When Ge3 Sc2 Si3 in C2/m is calculated with PBEsol, the transverse speed of sound in a polycrystal is 3.690 km/s and the elastic Debye temperature is 472.6 K.
We ran r2SCAN on Al3 As2 Ga1 N1 P1 in Cm and found that its transverse speed of sound in a polycrystal is 3.875 km/s and its elastic Debye temperature is 484.8 K.
We ran PBEsol on Al1 Ni8 in I4/mmm and found that its transverse speed of sound in a polycrystal is 3.405 km/s and its elastic Debye temperature is 515.8 K.
We ran SevenNet-0 (machine-learned potential) on Co8 Sc4 Ti3 Zr1 in Pm-3m and found that its transverse speed of sound in a polycrystal is 1.968 km/s and its elastic Debye temperature is 271.5 K.
We ran r2SCAN on Ag5 Nb2 Pd3 Pt2 in Cm and found that its transverse speed of sound in a polycrystal is 1.948 km/s and its elastic Debye temperature is 258.1 K.
We ran PET-OMat-S (machine-learned potential) on Co6 Cu2 Ir1 Ru6 in Cm (remark: not the ground state) and found that its transverse speed of sound in a polycrystal is 3.114 km/s and its elastic Debye temperature is 443.5 K.
When B8 Co4 Fe1 Pd3 in P1 is calculated with PET-OMat-S (machine-learned potential), the transverse speed of sound in a polycrystal is 3.343 km/s and the elastic Debye temperature is 541.2 K.
We ran EAM (force field) on Pd12 Ti1 Zr3 in P-3m1 and found that its transverse speed of sound in a polycrystal is 1.718 km/s and its elastic Debye temperature is 226.5 K.
When Al1 In1 Zr4 in Amm2 is calculated with PBEsol, the transverse speed of sound in a polycrystal is 2.810 km/s and the elastic Debye temperature is 339.3 K.
We ran MACE-MPA-0 (machine-learned potential) on Al3 Ga1 In2 N7 Sc1 in Cm and found that its transverse speed of sound in a polycrystal is 3.795 km/s and its elastic Debye temperature is 541.6 K.
We ran PET-OMAD-S (machine-learned potential) on As2 Bi1 In6 Ti15 in Fmmm and found that its transverse speed of sound in a polycrystal is 2.286 km/s and its elastic Debye temperature is 295.6 K.
When Sc2V2As3PO16 in Cm is calculated with PET-OMat-S (machine-learned potential), the transverse speed of sound in a polycrystal is 3.615 km/s and the elastic Debye temperature is 514.9 K.
We ran PET-OMat-S (machine-learned potential) on Co3 Mo3 Nb1 in P-6m2 and found that its transverse speed of sound in a polycrystal is 3.447 km/s and its elastic Debye temperature is 478.6 K.
We ran PBEsol on Ni5 Ru1 Ta2 in Cmmm and found that its transverse speed of sound in a polycrystal is 3.100 km/s and its elastic Debye temperature is 445.8 K.
When Cu1 Ni2 Pt1 Ti8 in I4/mmm is calculated with r2SCAN, the transverse speed of sound in a polycrystal is 2.944 km/s and the elastic Debye temperature is 398.1 K.
We ran EAM (force field) on Ta2NiPd3Au2 in C222 (remark: doubtful: it relaxed to a cell whose proportions differ from the given one's by over 8%) and found that its transverse speed of sound in a polycrystal is 1.107 km/s and its elastic Debye temperature is 148.4 K.
We ran r2SCAN on Lu4 S3 Se1 in Pm-3m and found that its transverse speed of sound in a polycrystal is 2.213 km/s and its elastic Debye temperature is 271.8 K.
We ran PET-OMat-S (machine-learned potential) on Si2 Ta1 V5 in P-4m2 and found that its transverse speed of sound in a polycrystal is 3.308 km/s and its elastic Debye temperature is 459.8 K.
When CsK2OsO4 in I-4m2 is calculated with PBEsol, the transverse speed of sound in a polycrystal is 1.822 km/s and the elastic Debye temperature is 225.3 K.
When Al2 Ir4 Mg1 Zn1 in I4/mmm is calculated with MACE-MPA-0 (machine-learned potential), the transverse speed of sound in a polycrystal is 2.874 km/s and the elastic Debye temperature is 395.5 K.
When Sr6Ca6SnSi5 in P-6 is calculated with PET-MAD-S 1.6 (machine-learned potential), the transverse speed of sound in a polycrystal is 2.797 km/s and the elastic Debye temperature is 293.7 K.
When Ba2 O3 Sr2 in Cmm2 is calculated with MACE-MPA-0 (machine-learned potential), the transverse speed of sound in a polycrystal is 1.669 km/s and the elastic Debye temperature is 178.6 K.
When HfTaNb2Ni4Si8 in I4mm is calculated with MACE-MPA-0 (machine-learned potential), the transverse speed of sound in a polycrystal is 3.641 km/s and the elastic Debye temperature is 497.3 K.
When Ba1 F8 Ra3 in Pm-3m is calculated with r2SCAN, the transverse speed of sound in a polycrystal is 1.909 km/s and the elastic Debye temperature is 229.9 K.
When W4Co8Ni3Pt in I4/mmm is calculated with MACE-MPA-0 (machine-learned potential), the transverse speed of sound in a polycrystal is 3.193 km/s and the elastic Debye temperature is 461.8 K.
When Pd10 Ta1 V1 in C2/m is calculated with SevenNet-0 (machine-learned potential), the transverse speed of sound in a polycrystal is 1.934 km/s and the elastic Debye temperature is 261.6 K.
When Ge1 O8 Si1 Sr4 in Pc is calculated with rigid-ion Morse (force field), the transverse speed of sound in a polycrystal is 2.718 km/s and the elastic Debye temperature is 365.5 K.
When Co2 Ni1 Pd1 Rh4 Sc8 in P2/m is calculated with PET-OMat-S (machine-learned potential), the transverse speed of sound in a polycrystal is 2.575 km/s and the elastic Debye temperature is 337.4 K.
When In4 Li1 Mg1 Sr6 in C2/m is calculated with MACE-MPA-0 (machine-learned potential), the transverse speed of sound in a polycrystal is 2.042 km/s and the elastic Debye temperature is 205.9 K.
When Al1 Ga1 In6 O8 Pt1 in F-43m is calculated with PBEsol, the transverse speed of sound in a polycrystal is 2.761 km/s and the elastic Debye temperature is 376.4 K.
When Co2 Ge7 Ni6 Si1 Y4 in I-42m is calculated with PET-OMat-S (machine-learned potential), the transverse speed of sound in a polycrystal is 2.618 km/s and the elastic Debye temperature is 347.9 K.
We ran PBEsol on Co8 P8 Se3 Te5 in P1 and found that its transverse speed of sound in a polycrystal is 3.776 km/s and its elastic Debye temperature is 497.6 K.